Crystal	Space group	System	Method	Result
Ru$_2$Si	I4/mmm, No. 139	same cell size and shape as Pt$_2$Si	HISS	density of states within about 0.2 eV of the Fermi level 0.813 states/eV per atom; mean Fermi velocity 5.835 10⁵ m/s
CdSTe$_2$Zn$_2$	C222, No. 21	-	LDA	density of states within about 0.2 eV of the Fermi level 0.021 states/eV per atom